Computed values

crystal; space group; method; shear modulus [GPa]; Young's modulus [GPa]; expt.
orthorhombic Rh1 Sr3 Zn2; Pnma; r2SCAN+rVV10; 15; 39; -
NaLiAc2O2Te2; Pccm; r2SCAN+rVV10; 31; 78; -
tetragonal O12 Sb5 Y3; P4mm; r2SCAN meta-GGA; 43; 106; -
K7LaIrTa7O24; F222; r2SCAN meta-GGA; 120; 299; -
Cu2CdSnS4; I-4; r2SCAN+rVV10; 25; 68; -
triclinic Hf1 Lu7 O48 Sb1 W11; P1; r2SCAN meta-GGA; 42; 110; -
monoclinic As1 In4 P2 Sb1; C2; r2SCAN+rVV10; 29; 76; -
alpha-tin(II) selenide; -; r2SCAN+rVV10; 20; 48; shear modulus = 9.7 GPa (ultrasonic pulse echo), Young's modulus = 26.4 GPa (ultrasonic pulse echo)